Computed values

B-vanadium pentoxide, Rh_V defect, 1 of 8 replaced by r2SCAN -> substitutional energy 6.95 eV
HfSi2 (C2/c), Ni substituting for Si (next to 6 Hf and 2 Si), 1 in 20 by PET-OMat-S (machine-learned potential) -> substitutional energy -0.18 eV
alpha-molybdenum diboride (P6/mmm, hexagonal), C_B defect, 1 of 16 replaced by PBEsol -> substitutional energy 2.03 eV
chalcopyrite copper gallium telluride (I-42d, tetragonal), Au_Ga defect, 1 of 8 replaced by r²SCAN+SOC (remark: doubtful: it includes the strain energy of another functional's geometry) -> substitutional energy 1.10 eV
zinc-blende ZnS (F-43m), Pb substituting for Zn, 1 in 16 by PBEsol -> substitutional energy 1.92 eV
trigonal Mo2S7TeTi2 (P3m1, trigonal), Zr_Ti defect (3-fold site), 1 of 8 replaced by rVV10 -> substitutional energy -0.08 eV
monoclinic Br3Gd5O10Se2 (C2/m, monoclinic), Nb_Se defect, 1 of 4 replaced by PBEsol -> substitutional energy -3.35 eV
monoclinic europium orthoniobate, Hf_Eu defect, 1 of 4 replaced by PBEsol (remark: doubtful) -> substitutional energy -2.22 eV